orthorhombic Zr₅Sb (Cmmm, #65)
functional: DFT (r2SCAN)
wavelength (dip in reflectance): 600 nm
reflectance (dip in reflectance): 50 %